We ran DFT-r2SCAN on NpMnLi2S4 in P2/m and found that its mean net atomic charge of Li from Bader analysis is 0.91 e, its mean net atomic charge of Mn from Bader analysis is 1.29 e, its mean net atomic charge of Np from Bader analysis is 2.02 e and its mean net atomic charge of S from Bader analysis is -1.28 e.
When La8AgAl2 in Immm is calculated with DFT-r2SCAN, the mean net atomic charge of La from Bader analysis is 0.59 e, the mean net atomic charge of Ag from Bader analysis is -1.55 e and the mean net atomic charge of Al from Bader analysis is -1.59 e.
We ran r2SCAN+rVV10 on HoNd2Rb3Te6 in C2/m and found that its mean net atomic charge of Rb from Bader analysis is 0.78 e, its mean net atomic charge of Nd from Bader analysis is 1.79 e, its mean net atomic charge of Ho from Bader analysis is 1.81 e and its mean net atomic charge of Te from Bader analysis is -1.29 e.
We ran DFT-r2SCAN on Ir2MgSrSi in P4/nmm and found that its mean net atomic charge of Sr from Bader analysis is 1.37 e, its mean net atomic charge of Mg from Bader analysis is 1.49 e, its mean net atomic charge of Ir from Bader analysis is -2.02 e and its mean net atomic charge of Si from Bader analysis is 1.17 e.
We ran DFT-r2SCAN on BiRhSm in Pnma and found that its mean net atomic charge of Sm from Bader analysis is 1.52 e, its mean net atomic charge of Rh from Bader analysis is -1.08 e and its mean net atomic charge of Bi from Bader analysis is -0.44 e.
We ran DFT-r2SCAN on Ca2Ni4SnSi in P-3m1 and found that its mean net atomic charge of Ca from Bader analysis is 1.40 e, its mean net atomic charge of Ni from Bader analysis is -0.58 e, its mean net atomic charge of Sn from Bader analysis is -0.14 e and its mean net atomic charge of Si from Bader analysis is -0.34 e.
We ran DFT-r2SCAN on ordered SrMg0.5Zn1.5 in Fmmm and found that its mean net atomic charge of Sr from Bader analysis is 1.32 e, its mean net atomic charge of Mg from Bader analysis is 0.71 e and its mean net atomic charge of Zn from Bader analysis is -1.11 e.
When Ba2MgAsP in Cmc21 is calculated with r2SCAN+rVV10, the mean net atomic charge of Ba from Bader analysis is 1.29 e, the mean net atomic charge of Mg from Bader analysis is 1.55 e, the mean net atomic charge of As from Bader analysis is -2.01 e and the mean net atomic charge of P from Bader analysis is -2.11 e.